DFT results

hybrid DFT (HSE06) gives La2Ta2O7Cl2 (C2/m) a theoretical band gap E_g of 4.3 eV.